{"compound": "amorphous WO3 with 4.1 OH per nm² (a model of tungsten's native oxide) versus methylated amorphous SiO2 (a model of SiOCH), with 2.8 Si-CH3 and 1.4 OH per nm²", "system": "initial uptake of bis(ethylcyclopentadienyl)ruthenium after the inhibitor butylphosphonic acid (100 Pa; a full layer wherever it stays), precursor at 10 Pa", "method": "transition-state theory on optB88-vdW//r²SCAN+rVV10 (no better than guessing on published processes)", "remark": "r2SCAN+rVV10 missed its lab check on sticking probabilities; first steps on ideal surfaces, not a film's selectivity; one patch of a glass that a learned potential made; the limits are for a further step that takes 1 s or no time; the slab may have a lower form; this approach missed its lab check on selectivity; uptake on oxidised W is rough", "lower bound on log₁₀(r_W,ox/r_SiOCH) for oxidized W at 150 °C": 8.8, "upper bound of the log10 uptake-rate ratio of oxidised W to SiOCH at 150 °C": 14.3}